[r2SCAN+rVV10] Fm-3m CsF(100) on Fm-3m MgO(100): separation work = 0.462 J/m^2, shortest interatomic distance across the interface = 2.23 Å, potential step due to the interface dipole = -2.51 eV
[r2SCAN+rVV10] tetragonal Ba3In2O6(001)/rhombohedral CuRhO2(01-12) junction: separation work = 1.18 J/m^2, shortest interatomic distance across the interface = 2.11 Å, potential step due to the interface dipole = -1.77 eV